DFT results

## GaAu<sub>3</sub>BaS<sub>4</sub> (P2<sub>1</sub>2<sub>1</sub>2<sub>1</sub>)
r²SCAN results
mass density: 6.63 g/cm³
energy above the convex hull of competing phases: 19 meV/atom
cohesive energy of the solid: 3.87 eV atom⁻¹

## Fe<sub>4</sub>BiTlO<sub>9</sub> (Pmc2<sub>1</sub>)
r²SCAN results
max. atomic moment: 3.79 μ_B
μ<sub>0M</sub>: 0.00 T
energy advantage of parallel spin alignment over the best alternative arrangement: -312 meV per magnetic atom